First-principles data

Calculations on VNp<sub>2</sub>K<sub>3</sub>Se<sub>6</sub> (C2/m) with HSE06 yield a calculated bandgap of 1.6 eV. Calculations on YScPd2Ga2 (P-3m1) with r2SCAN yield a distance between the nearest palladium and gallium atoms of 2.55 angstrom, a distance between the nearest scandium and palladium atoms of 2.92 angstrom and a distance between the nearest yttrium and gallium atoms of 3.16 angstrom. With r2SCAN, we obtain for Fe<sub>2</sub>HfSi<sub>2</sub> (Pbcm) a worst-axis ρ<sub>0λ</sub> of 48.0 ×10⁻¹⁶ Ω m². With r2SCAN+rVV10, we obtain for RbNaPa2S5 (I4/mcm) a magnetic moment on the protactinium atom of 0.79 Bohr magnetons. With r2SCAN, we obtain for CuNiHf<sub>4</sub>Sb<sub>2</sub> (Pm) an orbital-resolved DOS at E<sub>F</sub> for Hf 5d (eV⁻¹ per Hf atom) of 0.91, an orbital-resolved DOS at E<sub>F</sub> for Ni 3d (eV⁻¹ per Ni atom) of 0.61, an orbital-resolved DOS at E<sub>F</sub> for Cu 3d (eV⁻¹ per Cu atom) of 0.17, an orbital-resolved DOS at E<sub>F</sub> for Sb 5s (eV⁻¹ per Sb atom) of 0.009 and an orbital-resolved DOS at E<sub>F</sub> for Sb 5p (eV⁻¹ per Sb atom) of 0.085. Calculations on C<sub>6</sub>H<sub>21</sub>Cl<sub>3</sub>N<sub>2</sub> (P2<sub>1</sub>) with r2SCAN+rVV10 yield a pressure derivative of the band gap of 184 meV/GPa, a calculated V(dE_g/dV) of -2.14 eV, a calculated direct-gap volume deformation potential a<sub>V</sub> of -2.20 eV and a bulk modulus of 11.6 GPa. Calculations on KNaNpCl6 (P-31c) with r2SCAN+rVV10 yield a formation enthalpy of -2.2 eV atom⁻¹. Calculations on Ra<sub>3</sub>PoSe<sub>2</sub> (P-3m1) with r2SCAN+rVV10 yield a Po-site V<sub>zz</sub> of 9.79 ×10²¹ V/m², a η<sub>Q</sub>(Po) of 0.00, a Se-site V<sub>zz</sub> of -1.07 ×10²¹ V/m² and a η<sub>Q</sub>(Se) of 0.00. With r2SCAN, we obtain for Ti<sub>4</sub>YN<sub>6</sub> (Cmcm) a worst-axis ρ<sub>0λ</sub> of 92.5 ×10⁻¹⁶ Ω m². Calculations on Sr<sub>4</sub>GeBi (C2/c) with r2SCAN yield a size of the Bi NMR quadrupolar coupling C<sub>Q</sub> of 160 MHz and a highest NQR transition frequency for Bi of 25.0 MHz. Calculations on Mn9Au31 (P4/m) with r2SCAN yield a relative change in magnetic moment per unit volumetric strain, (dM/M)/(dV/V) of 0.26 and a bulk modulus of 141 GPa. With r2SCAN, we obtain for Ag3(PO4)2 (P-1) a plasma energy ħω_p of 0.29 eV, a v<sub>F</sub>,rms of 0.88 ×10⁵ m/s, a ρ<sub>0λ</sub> product of 581 ×10⁻¹⁶ Ω m², a ħω_p,min of 0.17 eV, an ω<sub>p</sub>,max of 0.41 eV and a ρ<sub>0λ</sub> along the best axis of 324 ×10⁻¹⁶ Ω m².